Simulation summary

formula; space group; case; experimental value; functional; remark; result
titanium silicide Ti₅Si₃; P6₃/mcm; (101̄1) facet, outer planes as cut: Ti/Si/Ti2/Si at depths of 0.0/0.1/0.7/1.2 Å; Ti5Si3 (P63/mcm): work function = 3.71 eV; r2SCAN+rVV10//rev-vdW-DF2; not checked against measurements; work function Φ 3.75 eV
wurtzite GaN co-doped with Be (12.5% of cation sites) and Ti (12.5% of cation sites); -; zero external stress, random alloy modelled by one Ga₃₆Be₆Ti₆N₄₈ SQS, no domain walls; -; r2SCAN+rVV10; -; "clamped-ion piezoelectric stress constant e33 -0.94 C m⁻²; ion-relaxation contribution to e33 1.99 C m⁻²; frozen-ion elastic constant C33 444 GPa"
a-SiO₂ with 4.1 Si-CH₃ groups/nm²; -; etch step (*O)2Si(CH3)2 + HF(g) → (*O)SiF(CH3)2 + *OH (HF breaking the Si-O back bond), at the Si atom initially bonded to two O (1.64, 1.65 Å) and two C (1.84, 1.85 Å), 1.65 Å bond cleaved, 1.45 nm² surface cell; -; RPBE//r2SCAN+rVV10; "not checked against measurements; one patch of a glass that a learned potential made; one site of one small amorphous model"; "binding energy of the reactant to the surface (negative if bound) -0.18 eV; net energy change from non-interacting reactants to product at the preferred site among those tested -1.55 eV"
a-InGaZnO₄ obtained at a quenching rate of 3 K ps⁻¹; -; "O atom (bonded to 2 In, 1 Ga and 1 Zn; 3.83 Å from the defect) at interstitial H (charge +1; as a hydroxyl; nearest metals In at 2.6 Å, Zn at 2.6 Å, In at 2.6 Å, Ga at 2.7 Å and Zn at 2.9 Å)"; -; LAK on r2SCAN geometries; "such values missed their lab check; a learned potential made the glass; includes a lasting rearrangement of the glass"; C_Q (e²qQ/h) of ¹⁷O -2.32 MHz
clean m-HfO₂(1̄11); -; N atom (bonded to 2 H and N, and to Hf of the surface) of intact adsorbed N2H4, surface coverage 0.76 nm⁻²; -; r2SCAN ΔSCF on r2SCAN+rVV10 geometries; its lab check passed, but had no case like this; N 1s core ionization energy (relative to the vacuum level of the surface with no adsorbate, calibrated using one experimental peak) 407.08 eV
a 4-atom W cluster on Rh(111); -; unreacted with the surface; -; r2SCAN+rVV10; "this method missed its lab check; the slab's magnetism may be an artefact"; energy of the heaped or upright form less the flat-lying form 1.00 eV
In-Ga-O in the amorphous phase (In:Ga at. ratio 1:2); -; "O atom (bonded to 3 Ga; to 1 In and 3 Ga without the defect; 3.55 Å from the defect) at an O vacancy (charge +2; the missing O was bonded to 1 In and 2 Ga; nearest metals Ga at 1.7 Å, Ga at 1.9 Å, In at 2.2 Å, In at 3.2 Å and Ga at 3.5 Å)"; -; DFT (r2SCAN); "not checked against measurements; a learned potential made the glass; without the cell's charged background, about 0.2 eV higher per unit of positive charge; with the core hole its sign may differ"; "initial-state O 1s core-level binding energy shift relative to the O average in the defect-free film 0.05 eV; O 1s binding energy shift in the initial-state approximation, relative to the same atom without the defect 0.19 eV"
periodic stack of TiO₂ and SiO₂ (110) layers sharing one rutile lattice; -; 3 and 1 cation planes in turn, stress-free, space group Pmma; -; DD-PBE0 on r2SCAN+rVV10 geometries; "not checked against measurements; functionals give different space groups"; calculated E_g 2.68 eV
AlN in the NaCl (B1) structure containing 33.3% magnesium and 16.7% vanadium on the metal sites; -; zero pressure, one Al₂₄Mg₁₆V₈N₄₈ SQS; -; r2SCAN+rVV10; -; "effective coordination number of N 5.4; average bond length l_av of N 2.040 Å"
H_i in a-In-Ga-Zn-O (In:Ga:Zn = 1:4:1); -; S1 (174-atom structural model); -; hybrid DFT (HSE06); "a learned potential made the glass; the activation energy is too high, to judge by measurements"; E_m (long-range, from the deepest site), q = +1 1.34 eV
one Cr atom on suspended single-layer 1T-PtSe₂ with a closest-spaced pair of V_Se, one per face; -; -; -; rev-vdW-DF2 on r2SCAN+rVV10 geometries; "the same calculation in r2SCAN+rVV10 missed its lab check; may not be converged"; "energy at the penetration transition state, referenced to the free atom -3.14 eV; energy relative to an adatom on the pristine sheet at the transition state for passing through -1.50 eV"
CH₃C(O)CHCCH₂* dissociation to CH₃CCHCCH₂* + O* on Si-terminated PtSi(011) (cell axes ordered b < a < c); -; -; -; harmonic transition-state theory on optB88-vdW//rev-vdW-DF2; the same calculation in rev-vdW-DF2 missed its lab check on barriers; "log10 of the forward rate coefficient in s⁻¹ at 200 °C -0.9; log10 of the forward rate coefficient in s⁻¹ at 300 °C 1.5; log10 of the forward rate coefficient in s⁻¹ at 400 °C 3.2; log10 of the reactive uptake coefficient per gas-surface collision at T = 300 °C 0.0"
Mo(110) with its terrace covered by 3.6 F per nm²; -; etch step *MoOF2 + *F → MoOF3(g) (the Mo is an adatom, and takes F from the terrace), A = 1.12 nm² per surface cell; -; RPBE//r2SCAN+rVV10; "not checked against measurements; a structure isn't fully relaxed; the open-shell product is less sure"; desorption energy of the product molecule 2.40 eV
gas-phase reaction ZrCl4(NH2Me) → ZrCl4 + MeNH2; -; -; -; ωB97M-V//PBE0-D3(BJ); not checked against measurements; "BDE_298 106.6 kJ mol⁻¹; free energy change ΔG for the reaction at 298 K, 1 bar 62 kJ mol⁻¹; free energy change ΔG for the reaction at 500 K, 1 bar 31 kJ mol⁻¹; free energy change ΔG for the reaction at 700 K, 1 bar 1 kJ mol⁻¹"
Hf + Au system (two neutral atoms in free space); -; lowest-energy state found, zero impact parameter, as a function of c.m. collision energy; -; scalar-relativistic Hartree-Fock; "not checked against measurements; lacks spin-orbit coupling, which matters here"; "minimum approach distance at an energy of 1 eV 2.118 Å; minimum approach distance at an energy of 3 eV 1.999 Å; minimum approach distance at an energy of 10 eV 1.768 Å; minimum approach distance at an energy of 30 eV 1.513 Å; minimum approach distance at an energy of 100 eV 1.236 Å"
adsorbate-free Ir (111) facet; -; "C atom (bonded to 2 H and 2 C; C-C 1.52 Å) of intact adsorbed BuSH, surface coverage 0.98 nm⁻²"; -; r2SCAN+rVV10; -; "bond distance R(C–H) 1.10 Å; z − z(top heavy atom of the adsorbate-free surface) 3.6 Å"
the gas-phase reaction SiMeCl3 + HF → SiMeFCl2 + HCl; -; -; -; CCSD(T)//PBE0-D3(BJ); -; enthalpy of reaction at 298 K -51.7 kJ mol⁻¹
a-InGaZnO (In:Ga:Zn = 2:3:1); -; O atom (bonded to 2 In and 2 Ga at 1.89 to 2.40 Å), sample 1, generated by quenching, no defect introduced; -; LAK on r2SCAN geometries; "such values missed their lab check; a learned potential made the glass"; C_Q (e²qQ/h) of ¹⁷O -3.52 MHz
180° domain wall on the (112̄0) plane in wurtzite Al₀.₆₂₅Sc₀.₃₇₅N; -; a-plane (armchair) inversion domain boundary, one random occupation of 240 lattice sites; -; r2SCAN on r2SCAN+rVV10 geometries; not checked against measurements; "domain wall energy 191 mJ/m²; average domain wall migration barrier per unit area for a one-step advance of a flat wall 150 mJ/m²"
Mo-Pt compound MoPt₂; Immm; r2SCAN-relaxed structure, a < b < c; -; LAK + Boltzmann transport with a constant mean free path; "the same calculation in r2SCAN missed its lab check; the lattice has imaginary phonons at 295 K in one or more functionals; so anisotropic that a polycrystal's value can lie far from the mean"; "ordinary Hall coefficient R_0 at 295 K in a weak field parallel to a (negative for electron-like carriers) 1.51 ×10⁻¹⁰ m³/C; ordinary R_H (B ∥ b, B → 0, 295 K) 0.072 ×10⁻¹⁰ m³/C; initial slope dρ_H/dB of the ordinary Hall resistivity at 295 K for B ∥ c (negative if electron-like) 1.30 ×10⁻¹⁰ m³/C; direction-averaged ordinary low-field Hall coefficient R_H at 295 K (negative for electrons) 0.961 ×10⁻¹⁰ m³/C"
Ga-Zn-O in the amorphous phase (Ga:Zn at. ratio 1:5); -; "Zn atom (bonded to 4 O; 3.18 Å from the defect) at interstitial H (charge +1; as a hydroxyl; nearest metals Zn at 2.3 Å, Zn at 2.4 Å, Zn at 2.5 Å, Zn at 2.7 Å and Zn at 2.7 Å)"; -; LAK on r2SCAN geometries; "such values missed their lab check; a learned potential made the glass; includes a lasting rearrangement of the glass"; zinc-67 quadrupolar coupling C_Q 16.2 MHz
W(CH3NCH2)(N(CH3)2) adsorbed on Si-terminated tetragonal WSi2(112); -; -; -; rev-vdW-DF2; -; "Bader charge on the adsorbate (net) -0.93 e; work function shift on adsorption at 1 adsorbate per 1.24 nm² -1.06 eV; highest harmonic wavenumber of the adsorbate 3013 cm-1"
In-Zn-O in the amorphous phase (In:Zn at. ratio 2:1); -; "O atom (bonded to 2 In and 1 Zn; 3.21 Å from the defect) at an O vacancy holding one H (charge +1; as H on metal; the missing O was bonded to 3 In and 1 Zn; nearest metals Zn at 1.8 Å, In at 2.1 Å, In at 2.3 Å, In at 2.6 Å and In at 3.4 Å)"; -; DFT (r2SCAN); "not checked against measurements; a learned potential made the glass; without the cell's charged background, about 0.2 eV higher per unit of positive charge; with the core hole its sign may differ"; "initial-state O 1s core-level binding energy shift relative to the O average in the defect-free film -0.20 eV; O 1s binding energy shift in the initial-state approximation, relative to the same atom without the defect 0.15 eV"
substrate-free film of 3 cation layers cut parallel to (001) from crystalline GeO₂ of the α-PbO₂ structure type (Pbcn); -; bare slab, Miller indices for a 4.3 × 5.3 × 4.8 Å cell; -; r2SCAN+rVV10; "not checked against measurements; it may have no barrier to the lower form; only metastable"; "magnitude of the in-plane cation off-centering relative to the anions at the slab center 0.134 Å; out-of-plane polar displacement of cations relative to anions at the film centre (magnitude) 0.000 Å"